{"compound": "amorphous InGaZnO4 with 6.9 OH/nm²", "system": "band of the Ga-O stretch of OH bonded to Ga (one mode per cell) at the reacting site before the step O-H* + O-Si(SiCl3)Cl2* → (O)2Si(SiCl3)Cl* + HCl (earlier: Si2Cl6 binds at O-H and loses Cl as HCl; SiCl3 = trichlorosilyl), simulation cell of 1.2 nm²", "method": "GGA-PBEsol", "remark": "such values missed their lab check in r2SCAN+rVV10; one small patch, and a learned potential made the glass", "harmonic vibrational wavenumber ν̃ [1/cm]": 602}
{"compound": "otherwise H-covered Si(110)", "system": "band of the symmetric Ga-C stretch of CH3 bonded to Ga (one mode per cell) at the reacting site after the step Ga(CH3)3(g) → Ga(CH3)2* + CH3* (at two bonded surface atoms (bare Si and bare Si)), 1.3 nm² cell", "method": "r2SCAN+rVV10", "remark": "the product may have lower forms", "harmonic vibrational wavenumber ν̃ [1/cm]": 537, "harmonic frequency of the deuterated isotopologue (D replacing H) [1/cm]": 488}
{"compound": "hydroxylated m-HfO2(-111) (2.3 terminal OH and 2.3 μ-OH per nm²)", "system": "band of the skeletal bend at C bonded to C and three F (mixed with the antisymmetric C-F stretch of CF bonded to C and two F; skeletal bend at C bonded to C and two O; the 2nd highest in wavenumber of 4 such; one mode per cell) at the reacting site after the step OH* + CF3COOH → O2CCF3* + H2O, simulation cell of 1.3 nm²", "method": "rev-vdW-DF2", "remark": "such values missed their lab check in r2SCAN+rVV10; the product may have lower forms", "harmonic vibrational wavenumber ν̃ [1/cm]": 594}
{"compound": "amorphous SiO2 with 4.1 OH per nm²", "system": "band of the wag of CH2 bonded to C and N (mixed with the umbrella of CH3 bonded to C; 2 modes per cell) at the reacting site after the step O-H* + SiMe3(NEt2) → O-SiMe2(NEt2)* + CH4, 1.5 nm² cell", "method": "rev-vdW-DF2", "remark": "such values missed their lab check in r2SCAN+rVV10; one small patch, and a learned potential made the glass; the product may have lower forms", "intensity-weighted average harmonic wavenumber [1/cm]": 1361}
{"compound": "bare (10-10) facet of GaN", "system": "band of the rock of CH3 bonded to Si (mixed with the antisymmetric Si-C stretch of CH3 bonded to Si; the 2nd highest in wavenumber of 3 such; one mode per cell) at the reacting site after the step SiMe3(NMe2) → SiMe3* + NMe2*, simulation cell of 1.0 nm²", "method": "rev-vdW-DF2", "remark": "the product may have lower forms", "harmonic vibrational wavenumber ν̃ [1/cm]": 763}
{"compound": "β-Si3N4(0001) (NH2: 6.0 nm⁻², NH: 6.0 nm⁻²)", "system": "gain peak (mostly the symmetric N-H stretch of hydrogen-bonded NH2 bonded to Si) in the infrared difference spectrum (after less before, reacting groups only, field normal to the surface, 20 cm-1 line width) of the step Ru(chd)(CO)3 → Ru(chd)(CO)2* + CO (chd = 1,3-cyclohexadiene), simulation cell of 1.5 nm²", "method": "r2SCAN+rVV10", "remark": "such values missed their lab check in r2SCAN+rVV10; the product may have lower forms", "harmonic vibrational wavenumber ν̃ [1/cm]": 3537}
{"compound": "germanium-I", "system": "F_i–F_i pair, at the measured lattice, charge 0, C2h symmetry, local vibrational mode: the highest of 4, shared by the defect's F and F", "method": "r2SCAN meta-GGA", "remark": "the cell may be too small", "ω_harm [1/cm]": 435, "harmonic mode frequency ω (64-site supercell, Brillouin zone sampled at one point) [1/cm]": 441}
{"compound": "2×1 reconstruction of clean Si0.5Ge0.5(001)", "system": "band of the wag of SiH2 bonded to two Si (mixed with the twist of SiH2 bonded to two Si; rock of SiH3 bonded to Si; one mode per cell) at the reacting site after the step Si2H6(g) → Si2H5* + H* (at the two atoms of one dimer (bare Si and bare Si)), simulation cell of 2.5 nm²", "method": "GGA-PBEsol", "remark": "the product may have lower forms", "harmonic vibrational wavenumber ν̃ [1/cm]": 642}
{"compound": "c-indium oxide", "system": "W_In–N_O pair, charge +2, C1 symmetry, local vibrational mode: the 2nd highest of 6, mostly of atoms other than the defect's N", "method": "HSE06 at r2SCAN's lattice", "remark": "its lab check passed, but had no case like this", "ω_harm [1/cm]": 702}
{"compound": "HfZrO4", "space_group": "Pc", "system": "C on O's site, polar orthorhombic phase, Hf and Zr in alternate (001) planes, charge +3, at a 4-fold site of O, C1 symmetry, local vibrational mode: the 2nd highest of 2, an asymmetric O-C-O stretch", "method": "r2SCAN meta-GGA", "remark": "its lab check passed, but had no case like this", "ω_harm [1/cm]": 990, "ω_harm (¹²C → ¹³C at the defect's C) [1/cm]": 964}
{"compound": "Ru(0001), with a quarter layer of O in hcp hollows (2×2)", "system": "band of the Mo-O stretch of O bonded to Mo and Ru (one mode per cell) at the reacting site after the step MoO2Cl2 → MoO2Cl* + Cl*, 1.0 nm² cell", "method": "rev-vdW-DF2", "remark": "such values missed their lab check in r2SCAN+rVV10; the product may have lower forms", "harmonic vibrational wavenumber ν̃ [1/cm]": 770}
{"compound": "bare Ir(111)", "system": "band of the skeletal bend at N bonded to two C and two Ir (mixed with the skeletal bend at Ir bonded to 9 Ir and N; antisymmetric Ir-N stretch of N bonded to two C and two Ir; the 2nd highest in wavenumber of 3 such; one mode per cell) at the reacting site after the step Ti(NMe2)4 → Ti(NMe2)3* + NMe2*, 1.0 nm² cell", "method": "r2SCAN+rVV10", "remark": "such values missed their lab check in r2SCAN+rVV10; the product may have lower forms", "harmonic vibrational wavenumber ν̃ [1/cm]": 426, "harmonic frequency of the deuterated isotopologue (D replacing H) [1/cm]": 374}
{"compound": "wurtzite aluminum nitride", "system": "Si_Al–C_N pair, charge 0, Cs symmetry, local vibrational mode: the only one, shared by the defect's Si and C", "method": "HSE06 at r2SCAN's lattice", "ω_harm [1/cm]": 955}
{"compound": "zincite (zinc oxide)", "system": "V_Zn–N_O pair, charge +1, C1 symmetry, local vibrational mode: the highest of 3, mainly a stretch of O-N", "method": "HSE06 at r2SCAN's lattice", "remark": "its lab check passed, but had no case like this; the defect's name may not fit its relaxed structure", "ω_harm [1/cm]": 1605}
{"compound": "4H-silicon carbide", "system": "O_i–C_i pair, 4H polytype, charge -2, C1 symmetry, local vibrational mode: the 3rd highest of 4 found about its light atoms, mainly a stretch of C-O", "method": "HSE06 at r2SCAN's lattice", "remark": "may lie within the host's longitudinal optical band", "ω_harm [1/cm]": 1038}
{"compound": "α-alumina", "system": "Si_Al–C_O pair, charge +2, C1 symmetry, local vibrational mode: the only one, shared by the defect's C and Si", "method": "HSE06 at r2SCAN's lattice", "remark": "its lab check passed, but had no case like this", "harmonic mode frequency ω (80-site supercell, Brillouin zone sampled at one point) [1/cm]": 958}